First-principles data

Co3FeS8 [#148] (+2% (0001) biaxial strain) was studied in LAK, where its magnetization M equals 0.4 Bohr magnetons per atom.
OsTaLi2O6 [#146] was studied in LAK, where its magnetization M equals 0.3 Bohr magnetons per atom.